Calculated properties

r²SCAN ΔSCF gives Mg on C's site next to Si on C's site in C [Fd-3m] (charge 0, atom: Mg with 9 C at 1.82 to 2.11 Å and 1 Si at 2.20 Å, part of the defect) (remark: such values missed their lab check, which had only other elements; one k-point can split like atoms by about 0.3 eV; the frozen core may make Mg's shifts 10 to 20% too large) a Mg 2p core-level binding energy shift relative to substitutional Mg on the C site in charge state -2 of 4.77 eV, an initial-state term of ΔEB(Mg 2p) (reference: Mg on the C site, defect charge -2) of 4.67 eV and a final-state component of the Mg 2p CLS (vs. Mg_C with q = -2) of 0.10 eV.

HSE06 ΔSCF on r²SCAN geometries gives Mg on Zr's site next to Nb on Zr's site in monoclinic ZrO2 [P21/c] (charge -1, atom: Mg with 7 O at 2.08 to 2.48 Å, part of the defect) (remark: such values missed their lab check, which had only other elements; the frozen core may make Mg's shifts 10 to 20% too large) a Mg 2p core-level binding energy shift relative to substitutional Mg on the Zr site in charge state -2 of 0.31 eV.

HSE06 ΔSCF on r²SCAN geometries gives Mg_Ga-Ga_As in zincblende GaAs (charge +3, atom: Mg with 3 As at 2.74 Å and 6 Ga at 2.77 to 3.26 Å, part of the defect) (remark: such values missed their lab check, which had only other elements; one k-point can split like atoms by about 0.3 eV; the frozen core may make Mg's shifts 10 to 20% too large) a Mg 2p core-level binding energy shift relative to substitutional Mg on the Ga site in charge state -1 of 2.27 eV.

PBEsol ΔSCF on r²SCAN geometries predicts that Mg on B's site next to a vacancy of N in h-BN [P63/mmc] (at the measured lattice, charge -2, atom: Mg with 3 N at 1.92 to 2.34 Å and 2 B at 2.29 to 2.30 Å, part of the defect) (remark: such values missed their lab check, which had only other elements; the frozen core may make Mg's shifts 10 to 20% too large) has a Mg 2p core-level binding energy shift relative to substitutional Mg on the B site in charge state -1 of -0.68 eV.